Calculated properties

Formula & Method & Remark & Result \\
\hline
film of AgYTe2(001) [P-42_1m] on ScTaO4(010) [P2/c] & r²SCAN+rVV10 with HSE06 band edges & - & valence offset (film less substrate) 3.65 eV; conduction offset (film less substrate) -0.71 eV \\
film of GeTe(110) [Fm-3m] on Y2Ti2O7(110) [Fd-3m] & r²SCAN+rVV10 with HSE06 band edges & - & valence offset (film less substrate) 3.92 eV; conduction offset (film less substrate) -0.30 eV \\
film of MgAl2O4(100) [Fd-3m] on CuAlO2(01-12) [R-3m] & r²SCAN+rVV10 with HSE06 band edges & - & valence offset (film less substrate) -4.25 eV; conduction offset (film less substrate) -0.48 eV \\
film of MgGeP2(001) [I-42d] on Si(100) [Fd-3m], lattice match 3 & HSE06 hybrid DFT & this method missed its lab check & valence offset (film less substrate) -0.20 eV; conduction offset (film less substrate) 0.76 eV \\
film of AgInTe2(110) [I-42d] on AgI(110) [F-43m] & HSE06 hybrid DFT & not checked against measurements & valence offset (film less substrate) 0.58 eV; conduction offset (film less substrate) -0.89 eV \\
film of GaSb(110) [F-43m] on CdSe(110) [F-43m], lattice match 2 & r²SCAN+rVV10 with HSE06 band edges & this method missed its lab check & valence offset (film less substrate) 1.49 eV; conduction offset (film less substrate) 0.71 eV \\
film of BaMoO4(101) [I4_1/a] on InSe(0001) [R3m] & r²SCAN+rVV10 with HSE06 band edges & - & valence offset (film less substrate) -1.08 eV; conduction offset (film less substrate) 3.32 eV \\
P63/mmc BN(0001) on I4/mcm BaTe2(100) & r²SCAN+rVV10 with HSE06 band edges & - & valence offset (film less substrate) -2.41 eV; conduction offset (film less substrate) 2.03 eV \\
film of AgInSe2(103) [I-42d] on CuGaTe2(103) [I-42d], lattice match 2 & r²SCAN+rVV10 with dielectric-dependent hybrid r²SCAN band edges & not checked against measurements & valence offset (film less substrate) -0.85 eV; conduction offset (film less substrate) -0.94 eV \\
Fd-3m La2Hf2O7(110) on Pnma LaGaO3(001) & r²SCAN+rVV10 with HSE06 band edges & - & valence offset (film less substrate) 0.14 eV; conduction offset (film less substrate) 0.54 eV \\
film of Sr3V2O8(0001) [R-3m] on Nb2O5(100) [C2/c] & r²SCAN+rVV10 with HSE06 band edges & - & valence offset (film less substrate) 0.53 eV; conduction offset (film less substrate) 1.66 eV \\
film of ZnAl2Se4(001) [I-4] on Er2O2Se(01-11) [P-3m1] & r²SCAN+rVV10 with HSE06 band edges & 4f levels left out & valence offset (film less substrate) -0.69 eV; conduction offset (film less substrate) -0.44 eV \\
film of PrAlO3(0001) [R-3c] on WS2(0001) [P6_3/mmc] & r²SCAN+rVV10 with HSE06 band edges & 4f levels left out & valence offset (film less substrate) -2.13 eV; conduction offset (film less substrate) 1.81 eV \\
film of CdCl2(0001) [R-3m] on CaMoO4(112) [I4_1/a] & r²SCAN+rVV10 with HSE06 band edges & - & valence offset (film less substrate) -0.10 eV; conduction offset (film less substrate) -0.06 eV \\
film of AgInS2(110) [I-42d] on BeTe(110) [F-43m] & r²SCAN+rVV10 & not checked against measurements & valence offset (film less substrate) -0.73 eV; conduction offset (film less substrate) -1.97 eV \\
film of AgInSe2(110) [I-42d] on AgGaTe2(110) [I-42d] & HSE06 hybrid DFT & not checked against measurements & valence offset (film less substrate) -0.59 eV; conduction offset (film less substrate) -0.76 eV \\
film of V2O5(001) [P2_1/m] on MoO3(100) [Pnma] & r²SCAN+rVV10 with HSE06 band edges & - & valence offset (film less substrate) -0.29 eV; conduction offset (film less substrate) -0.66 eV \\
film of CaCrO4(100) [I4_1/amd] on V2O5(001) [P2_1/m] & r²SCAN+rVV10 with HSE06 band edges & - & valence offset (film less substrate) 1.59 eV; conduction offset (film less substrate) 2.32 eV \\
film of AlInP2(100) [P-4m2] [zincblende (110)] on Sr2In2O5(100) [Ima2] & r²SCAN+rVV10 with HSE06 band edges & - & valence offset (film less substrate) 1.49 eV; conduction offset (film less substrate) 1.38 eV \\
film of AgAlTe2(110) [I-42d] on ZnTe(110) [F-43m] & r²SCAN+rVV10 & not checked against measurements & valence offset (film less substrate) 0.03 eV; conduction offset (film less substrate) 0.03 eV \\
film of AlGa3N4(010) [Cm] [wurtzite (11-20)] on Bi2GeTe4(0001) [R-3m] & r²SCAN+rVV10 with HSE06 band edges & - & valence offset (film less substrate) -0.93 eV \\
film of InVO4(001) [Cmcm] on GeO2(100) [P4_2/mnm] & r²SCAN+rVV10 with HSE06 band edges & - & valence offset (film less substrate) -0.34 eV; conduction offset (film less substrate) 0.56 eV \\
film of TlInTe2(110) [I4/mcm] on CaH2(001) [Pnma] & r²SCAN+rVV10 with HSE06 band edges & - & valence offset (film less substrate) 1.24 eV; conduction offset (film less substrate) -1.98 eV \\
film of CdZnTe2(100) [P-4m2] [zincblende (110)] on PbTi3O7(100) [P2_1/m] & r²SCAN+rVV10 with HSE06 band edges & - & valence offset (film less substrate) 1.27 eV; conduction offset (film less substrate) -0.49 eV \\